Compound, System, Theory, Remark, Result
wurtzite CoO(0001) with 5.7 bridging OH per nm² (a model of native cobalt oxide), "reaction O-H* + Mo(NtBu)2(NMe2)2 → O-Mo(NtBu)(NHtBu)(NMe2)2* (Mo(NtBu)2(NMe2)2 = bis(tert-butylimido)bis(dimethylamido)molybdenum), A = 1.40 nm² per cell", rev-vdW-DF2//r2SCAN+rVV10, r2SCAN+rVV10 missed its lab check on barriers; this method nearly closes the oxide's gap, activation barrier from the adsorbed state 0.32 eV; ΔE‡ relative to the separated reactants -1.10 eV
H-passivated Si(110) with a single H bonded to every outermost Si atom, "reaction Si-H* + MoOCl4 → Si-MoOCl3* + HCl, A = 1.25 nm² per cell", r2SCAN+rVV10, this method missed its lab check on barriers; a lower path may exist; a spin crossing wasn't calculated; an electron probably moves on adsorption; its electronic state is in doubt, activation barrier from the adsorbed state 1.32 eV